Simulation summary

With r2SCAN+rVV10, we obtain for Na4H3 [R-3m] an E_form of -0.2 eV atom⁻¹.
With an independent-particle absorption spectrum (r2SCAN, shifted to HSE06's gap), we obtain for K3Au3Sb2 [R-3m] an independent-particle electronic dielectric constant of 9.83, a spread in the absorption edge across light polarizations of 0.57 eV and a calculated energy of the absorption threshold above the fundamental gap of 0.09 eV.
With r²SCAN, we obtain for Nb2Pt3Sn3 [Imm2] a density ρ of 10.37 g/cm3, a cohesion energy of 5.46 eV atom⁻¹ and a DOS(EF) of 0.26 per eV per atom.
With r²SCAN, we obtain for ZrPdAs [Pnma] an E_form of -1.0 eV atom⁻¹.